monoclinic zirconia (P2₁/c), Fᵢ-Nb(Zr) associate, charge -1, spin 1/2, about C1 symmetry, nucleus: Zr with 7 O at 2.04 to 2.30 Å, 3.8 Å from the atom with the most spin; HSE06 (remark: hardly checked against measurements for such a metal; the isotropic part is numerically unsure by about 3 MHz; the isotropic part lacks core polarization); isotropic ⁹¹Zr HFCC -6.92 MHz
ordered Hf₀.₅Zr₀.₅O₂ (Pc), Al(Zr)-Al(Zr) associate, polar orthorhombic phase, Hf and Zr in alternate (001) planes, charge -1, spin 1/2, about C1 symmetry, nucleus: Zr with 7 O at 2.04 to 2.32 Å, 3.55 Å from the atom with the most spin; r2SCAN on HSE06 geometries (remark: this charge is never the stable one; the isotropic part is numerically unsure by about 3 MHz; the isotropic part lacks core polarization; in a test radical the isotropic part was over 25% off the all-electron value); isotropic ⁹¹Zr HFCC 4.83 MHz